CuPdSrP2 (I-4m2, no. 119) by r2SCAN (remark: metallic, and in good metals electrons carry most of the heat) -> bulk over shear modulus 1.88, longitudinal sound speed 5.32 km/s, transverse sound speed 2.97 km/s, mean sound speed 3.31 km/s, Debye temperature 382 K, minimum lattice thermal conductivity 0.94 W/(m K)
SnIr2Ba2Si (P4mm, no. 99) by r2SCAN+rVV10 (remark: metallic, and in good metals electrons carry most of the heat) -> bulk over shear modulus 1.47, longitudinal sound speed 2.86 km/s, transverse sound speed 1.71 km/s, mean sound speed 1.89 km/s, Debye temperature 182 K, minimum lattice thermal conductivity 0.37 W/(m K)
PdAgO2 (C2/m, no. 12) by r2SCAN -> bulk over shear modulus 2.92, longitudinal sound speed 3.96 km/s, transverse sound speed 1.92 km/s, mean sound speed 2.16 km/s, Debye temperature 269 K, minimum lattice thermal conductivity 0.76 W/(m K)
Mo6SbS8 (R-3, no. 148) by r2SCAN (remark: metallic, and in good metals electrons carry most of the heat) -> bulk over shear modulus 2.61, longitudinal sound speed 4.73 km/s, transverse sound speed 2.38 km/s, mean sound speed 2.67 km/s, Debye temperature 301 K, minimum lattice thermal conductivity 0.76 W/(m K)
Sn2RhTi6 (P-62m, no. 189) by r2SCAN (remark: metallic, and in good metals electrons carry most of the heat) -> bulk over shear modulus 2.18, longitudinal sound speed 5.65 km/s, transverse sound speed 3.01 km/s, mean sound speed 3.37 km/s, Debye temperature 383 K, minimum lattice thermal conductivity 0.95 W/(m K)
Ga2Pd4FeMg (P4/mmm, no. 123) by r2SCAN (remark: metallic, and in good metals electrons carry most of the heat) -> bulk over shear modulus 5.25, longitudinal sound speed 4.51 km/s, transverse sound speed 1.76 km/s, mean sound speed 1.99 km/s, Debye temperature 243 K, minimum lattice thermal conductivity 0.75 W/(m K)
Au2Sc6ON (Fm-3m, no. 225) by r2SCAN (remark: metallic, and in good metals electrons carry most of the heat) -> bulk over shear modulus 1.71, longitudinal sound speed 5.76 km/s, transverse sound speed 3.30 km/s, mean sound speed 3.67 km/s, Debye temperature 428 K, minimum lattice thermal conductivity 1.1 W/(m K)
Fe3Sc2Ge (P63/mmc, no. 194) by r2SCAN (remark: metallic, and in good metals electrons carry most of the heat) -> bulk over shear modulus 1.44, longitudinal sound speed 6.17 km/s, transverse sound speed 3.71 km/s, mean sound speed 4.10 km/s, Debye temperature 495 K, minimum lattice thermal conductivity 1.2 W/(m K)
SrB2O4 (P21/c, no. 14) by r2SCAN -> bulk over shear modulus 1.59, longitudinal sound speed 7.26 km/s, transverse sound speed 4.25 km/s, mean sound speed 4.71 km/s, Debye temperature 649 K, minimum lattice thermal conductivity 1.9 W/(m K)
Au2Pd6BP (R-3, no. 148) by r2SCAN (remark: metallic, and in good metals electrons carry most of the heat) -> bulk over shear modulus 4.24, longitudinal sound speed 4.30 km/s, transverse sound speed 1.82 km/s, mean sound speed 2.06 km/s, Debye temperature 248 K, minimum lattice thermal conductivity 0.72 W/(m K)
EuRh3B2 (P6/mmm) by r2SCAN (remark: metallic, and in good metals electrons carry most of the heat) -> bulk over shear modulus 1.92, longitudinal sound speed 5.91 km/s, transverse sound speed 3.27 km/s, mean sound speed 3.65 km/s, Debye temperature 458 K, minimum lattice thermal conductivity 1.2 W/(m K)
RhTa4 (I4/m, no. 87) by r2SCAN (remark: metallic, and in good metals electrons carry most of the heat) -> bulk over shear modulus 3.02, longitudinal sound speed 4.48 km/s, transverse sound speed 2.15 km/s, mean sound speed 2.42 km/s, Debye temperature 279 K, minimum lattice thermal conductivity 0.74 W/(m K)